SG4 gives Li2MgCdSb2 in P-4m2, #115 a highest zone-centre vibration of the computed cell of 326.5 cm⁻¹.

PBEsol predicts that FeIrSi8 in Cmmm has a volume of 14.8 Å³ per atom.